With DFT (PBEsol), we obtain for VIn2PO8 (Amm2) a volume of 13 Å³/atom.